Calculations on substitutional Cl on one Si site 1.4 Å below the Si-terminated NiSi<sub>2</sub>(111) surface (chlorine relaxes away from the ideal site) with BEEF-vdW on rescaled rev-vdW-DF2 geometries (remark: the same calculation in rev-vdW-DF2 missed its lab check on pure metals; metastable, as the impurity lies over 1 eV lower away from the site) yield a ΔE for host + HCl(g) → host with Cl replacing one Si + ½ H<sub>2</sub>(g) + Si(s) of 3.10 eV and a seg. energy (ref. like site at depth 4.6 Å, negative favors this site) of -0.04 eV. Calculations on an H atom (of a hydroxyl; nearest O at 1.030 and 1.49 Å; its O has Zn at 1.95 Å (which has 4 O), Zn at 1.98 Å (4 O), In at 2.28 Å (4 O)) at interstitial H (charge -1; as a hydroxyl; nearest metals Zn at 2.3 Å, Zn at 2.3 Å, Zn at 2.4 Å, Zn at 2.5 Å and Zn at 2.7 Å) in amorphous In-Zn oxide (In:Zn = 1:3) with DFT (r2SCAN) (remark: such values missed their lab check, which had only other elements; a learned potential made the glass; it may ionize in a larger cell; metals trap two of the electrons, and in HSE06 such forms are almost never as stable as charge +1; includes a lasting rearrangement of the glass) yield a ²H quadrupole coupling constant C_Q of 0.133 MHz and an asymmetry η<sub>Q</sub> of the quadrupole coupling tensor of 0.10. With CCSD(T)//PBE0-D3(BJ), we obtain for the gas-phase reaction [Ga(NCO)3]2 → 2 Ga(NCO)3 (remark: not checked against measurements) a ΔH<sub>diss</sub>(298 K) of 160.3 kJ mol⁻¹. With rev-vdW-DF2, we obtain for the reaction NH3* + Cl* → NH2* + HCl* on W(110) (remark: not checked against measurements) a ΔE of reaction with adsorbates at infinite separation of 1.50 eV. Calculations on the reaction ReOCl(g) + e⁻ → ReCl⁺(g) + O(g) + 2e⁻ with r2SCAN-D4//ωB97X-D3(BJ) (remark: not checked against measurements; includes a large, rough spin-orbit shift) yield a 0 K thermochemical limit for the reaction of 14.79 eV. Calculations on a Si dangling bond (backed by two N and one O) near the interface of SiO2 on Si3N4 (at a depth of 0.7 Å in amorphous Si<sub>3</sub>N<sub>4</sub> from interface 2) with DFT (r2SCAN) (remark: one site in one model; the same calculation in HSE06 missed its lab check) yield an E(0/-1) − E<sub>V</sub>, with E<sub>V</sub> of amorphous Si<sub>3</sub>N<sub>4</sub> of 1.71 eV. With DFT (r2SCAN), we obtain for dissolved Al in MoN (Pnma) (rich limits set by the pure elements or spontaneous vacancies, ignoring other compounds) (remark: not checked against measurements; the perfect host can distort, which makes this less sure; this route is in doubt) a Q<sub>int</sub> (equilibrium, Mo-rich, from the most stable site) of 9.05 eV and a Q<sub>int</sub> (equilibrium, N-rich, from the most stable site) of 10.08 eV. With RPBE//rev-vdW-DF2, we obtain for the elementary step CHC(O)O* + * → CC(O)O* + H* on Ru(10-15) (remark: not checked against measurements) a ΔE of reaction with adsorbates at infinite separation of -0.79 eV.